Formula	Symmetry	System	Functional	Enthalpy of formation [eV/atom]
Cs3BAs2	C2/c	-	r2SCAN+rVV10	-0.52
Ti2MoGa	Cmcm	-	DFT-r2SCAN	-0.43
ZnInGaSe4	I-4	-	DFT-r2SCAN	-0.77
strontium disulfide (SrS<sub>2</sub>)	No. 140	-	r2SCAN+D3	-1.67
La<sub>4</sub>P<sub>3</sub>Se	No. 221	-	r2SCAN+rVV10	-1.98
Co<sub>4</sub>ScCaSi<sub>4</sub>	No. 123	-	DFT-r2SCAN	-0.63
AuNa<sub>3</sub>Se<sub>2</sub>	No. 167	-	r2SCAN+rVV10	-1.00
Ga<sub>2</sub>Mo<sub>2</sub>C	No. 164	-	DFT-r2SCAN	0.01
Cu<sub>3</sub>LiN	No. 221	-	DFT-r2SCAN	0.13
BeIr<sub>2</sub>PaSi	No. 107	-	DFT-r2SCAN	-0.91
Ga<sub>2</sub>Ru<sub>2</sub>LaC	No. 123	-	DFT-r2SCAN	-0.47
cubic perovskite cesium magnesium trichloride	-	-	r2SCAN+rVV10	-2.34
Os<sub>3</sub>RuLa<sub>2</sub>	No. 166	-	DFT-PBEsol	-0.02
PtSrGe	No. 198	-	DFT-r2SCAN	-1.00
langasite-type BNGS	-	-	DFT-r2SCAN	-2.88
LuAuIn	P-6m2	-	DFT-r2SCAN	-0.70
TaMg<sub>2</sub>N<sub>3</sub>	No. 44	-	DFT-r2SCAN	-1.31
Ba2WO5	C2/m	no spin	DFT-r2SCAN	-2.96
CaSiH	No. 166	-	r2SCAN+rVV10	-0.54
SrIn3	Pm-3m	-	DFT-PBEsol	-0.34
Pt<sub>2</sub>LuB	No. 180	-	DFT-r2SCAN	-1.08
Na3As-type lithium phosphide	-	-	DFT-r2SCAN	-0.80
Ru<sub>2</sub>ScLu	No. 225	-	DFT-r2SCAN	-0.48
ordered LiGe<sub>0.5</sub>Si<sub>0.5</sub>O<sub>2</sub>	No. 8	-	DFT-r2SCAN	-2.26
Na5Co2Al3O10	C2/m	-	r2SCAN+rVV10	-2.35
inverse Heusler RhFe<sub>2</sub>Ge	-	-	DFT-r2SCAN	-0.22
K2MgPb6	P-3m1	-	DFT-r2SCAN	-0.21
Ti<sub>2</sub>ScNaO<sub>6</sub>	No. 146	-	DFT-HSE06	-3.13
TiO(SeO4)	Cc	-	r2SCAN+rVV10	-1.79
Cu3Te2	P-421m	-	DFT-r2SCAN	-0.07
lutetium arsenate (LuAsO<sub>4</sub>)	No. 63	-	DFT-PBE	-2.25
La4Bi2S9	Pnma	-	r2SCAN+rVV10	-1.84